Calculated properties

When thermal ALD of Ru on Ru(0001) from Ru(C2H5)Cp(CO)2, then HI, then H2 (doses: 10 Pa for 2 s then 100 Pa for 10 s then 100 Pa for 10 s, with 5 s purges) is calculated with a mean-field microkinetic model on r²SCAN+rVV10//rev-vdW-DF2 (worse than guessing on published processes) (remark: this model missed its lab check; the model has no sink for the precursor's carbon, so any that stays limits growth; no growth of Ru, with solid C favoured; that may be false, as this functional puts deposition too far uphill), the net Ru growth per cycle (200 °C) is 0.00 atoms/nm² and the net Ru growth per cycle (300 °C) is 0.00 atoms/nm².

When thermal ALD of RuSi on Ru/Si-terminated CsCl-type RuSi(110) from [RuCl2(CO)3]2, then SiCl4, then H2 (doses: 10 Pa for 2 s then 100 Pa for 10 s then 100 Pa for 10 s, with 5 s purges) is calculated with a mean-field microkinetic model on r²SCAN+rVV10//rev-vdW-DF2 (worse than guessing on published processes) (remark: this model missed its lab check; growth from the precursor alone may be false; the model has no sink for the precursor's carbon, so any that stays limits growth; no growth of RuSi, with solid SiO2 favoured; that may be false, as this functional puts deposition too far uphill; not yet steady), the net Ru growth per cycle (100 °C) is 0.12 atoms/nm² and the net Si growth per cycle (100 °C) is 0.00 atoms/nm².